Calculated properties

At the GGA-PBEsol level, monoclinic Lu2AlInO6 (P2_1/c) shows a theoretical VBM–CBM gap of 3.82 eV.
At the SCAN level, tetragonal W2AlSi3 (P4mm) shows a formation energy from the elements of -0.23 eV per atom.
According to r²SCAN, rhombohedral SrTiF6 (R-3m) has an electron band mass of 5.05 m₀.
According to HSEsol, tetragonal V2In (I4/mmm) has an atomic volume of 15.3 Å3/atom.
At the PET-OMAD-S (machine-learned potential) level, tetragonal Au3Zn (P4/mmm) shows a lowest Γ-point phonon frequency excluding acoustic modes (imaginary reported as negative) of 61.98 cm^-1.
According to PET-OMAD-S (machine-learned potential), MgVPd2 (P4/mmm) has an atomic volume of 14.5 Å3/atom.
According to PBEsol0, orthorhombic CsRb2AgF4 (Imm2) (remark: doubtful: it includes the strain energy of another functional's geometry) has an excess enthalpy over a mechanical mixture of Immm Cs3AgF4 and Immm Rb3AgF4 of 12.52 meV/atom.
At the PET-OMat-S (machine-learned potential) level, Hg3STe2 (P3m1) shows an elastic stiffness c44 of 12.09 GPa, a Poisson's ratio from the Hill-averaged bulk and shear moduli of 0.340, an aggregate compressional wave velocity V_P of 2.707 km s⁻¹, a transverse elastic wave velocity in the polycrystal of 1.332 km s⁻¹ and a Debye temperature (elastic) of 138.0 K.